## ZrPtZn2 (110) in F-43m, No. 216, 8.9-Å-thick slab
r2SCAN meta-GGA results
density of electronic states g(E) within roughly 0.2 eV on either side of the Fermi level: 0.688 states/eV per atom

## MnAl12 in Im-3
HSE06 hybrid DFT results
density of electronic states g(E) within roughly 0.4 eV on either side of the Fermi level: 0.213 states/eV per atom

## TiSi5C6 in R3, In substituting for Ti, 1 in 4
r2SCAN meta-GGA results
a-axis length: 5.458 Å
cell length c: 15.19 Å
average bond length at the dopant site (4 nearest neighbors): 2.164 Å
change in average atomic volume: 1.059 %

## HfOsAs in P-62m, No. 189
DFT (PBEsol) results
density of electronic states g(E) within roughly 0.2 eV on either side of the Fermi level: 0.561 states/eV per atom

## Pt4Zn3Al in C2/m, No. 12, In_Zn (next to 4 Al and 8 Pt), sublattice concentration 1/12
DFT-LDA results
remark: doubtful
density of electronic states g(E) within roughly 0.4 eV on either side of the Fermi level: 0.190 states/eV per atom

## Pb3CdSeTe3 in Pmmm, No. 47
HSE06 hybrid DFT results
theoretical HOMO-LUMO gap: 0.129 eV

## YGa3Al2 (10-10) in P-3m1, No. 164, 7.8-Å-thick slab
MS0 results
remark: doubtful: it includes the strain energy of another functional's geometry
E_surf: 1.13 J/m^2

## TiW7 in Im-3m, No. 229, neutral V_W (next to 8 W), W-rich limit, 32-atom supercell
r2SCAN-L results
remark: doubtful: it includes the strain energy of another functional's geometry
E_form: 4.28 eV

## Hf5NbRu6 in Immm
PET-MAD-S 1.6 (machine-learned potential) results
volume: 16.8 Å³ per atom

## Zr2PtNiGe4 in Pm, No. 6
DFT (PBEsol) results
density of electronic states g(E) within roughly 0.4 eV on either side of the Fermi level: 0.463 states/eV per atom

## YSc2Pd4Zn (11-20) in R-3m, No. 166, 4.6-Å-thick slab
r2SCAN+SOC results
remark: doubtful: it includes the strain energy of another functional's geometry
E_surf: 1.18 J/m^2

## Pt2Ni3Al5 in P4/mmm, (110) surface, 6.3 Å film
optPBE-vdW results
work function φ: 4.89 eV